Relaxed structures from a DFT study of the reaction AlH(CH3)2* → AlH(CH3)* + CH3* on Al/Rh-terminated RhAl(110) precovered with 5.9 Cl per nm²

They can include metastable forms and reference structures, such as a clean host or a free molecule. Learned potentials proposed many of the starting structures, and made any amorphous part.

A slab (Al32Cl6Rh32), relaxed in rev-vdW-DF2 with the first 32 atoms held:
70
Lattice="10.3569 0 0 -3.4523 9.7646 0 0 0 25" pbc="T T F"
Rh 0.863 1.221 6
Al 3.452 1.221 6
Rh 6.042 1.221 6
Al 8.631 1.221 6
Al 0 3.662 6
Rh 2.589 3.662 6
Al 5.178 3.662 6
Rh 7.768 3.662 6
Rh -0.863 6.103 6
Al 1.726 6.103 6
Rh 4.315 6.103 6
Al 6.905 6.103 6
Al -1.726 8.544 6
Rh 0.863 8.544 6
Al 3.452 8.544 6
Rh 6.042 8.544 6
Al 0 0 8.114
Rh 2.589 0 8.114
Al 5.178 0 8.114
Rh 7.768 0 8.114
Rh -0.863 2.441 8.114
Al 1.726 2.441 8.114
Rh 4.315 2.441 8.114
Al 6.905 2.441 8.114
Al -1.726 4.882 8.114
Rh 0.863 4.882 8.114
Al 3.452 4.882 8.114
Rh 6.042 4.882 8.114
Rh -2.589 7.324 8.114
Al 0 7.324 8.114
Rh 2.589 7.324 8.114
Al 5.179 7.324 8.114
Rh 0.872 1.207 10.209
Al 3.446 1.207 10.233
Rh 6.044 1.216 10.204
Al 5.181 3.647 10.211
Al 0.003 3.664 10.193
Rh 2.593 3.665 10.201
Rh 7.771 3.658 10.212
Rh -0.873 6.108 10.175
Al 1.747 6.104 10.247
Rh 4.333 6.101 10.197
Al 6.898 6.098 10.242
Al -1.73 8.532 10.238
Rh 0.875 8.545 10.197
Al 3.463 8.544 10.222
Rh 6.053 8.541 10.227
Al 8.644 1.216 10.263
Rh 4.383 2.365 12.192
Rh -0.753 2.473 12.217
Rh 0.874 4.847 12.196
Rh 5.977 4.824 12.214
Rh -2.513 7.227 12.245
Rh -0.789 9.651 12.242
Rh 4.351 9.698 12.247
Rh 2.696 7.309 12.255
Al 1.789 2.398 12.391
Al 7.004 2.36 12.446
Al 8.612 4.888 12.413
Al 0.064 7.27 12.352
Al 10.332 0.043 12.494
Al 3.419 4.882 12.451
Al 5.228 7.286 12.477
Al 1.706 9.762 12.465
Cl 3.092 3.195 14.286
Cl -0.582 4.117 14.286
Cl 2.825 8.96 14.337
Cl 1.36 0.266 14.358
Cl 6.504 3.499 14.37
Cl 6.412 7.228 14.42
